Crystal	Symmetry	System	Theory	Remark	Result
NbBSe	R$\bar{3}$m, No. 166	neutral vacant selenium site (Vac$_\text{Se}$), 24-site supercell, all Δμ = 0 relative to the elemental phases	SCAN+rVV10	doubtful: it includes the strain energy of another functional's geometry	formation enthalpy 2.45 eV
Ba$_{2}$LaPd$_{4}$Sn$_{3}$	P$\bar{4}$m2, No. 115	neutral tin interstitial (Sn$_\text{i}$), 30 atoms/cell	r2SCAN+SOC	-	DOS near E$_{F}$ (about ±0.4 eV) 0.544 states/eV per atom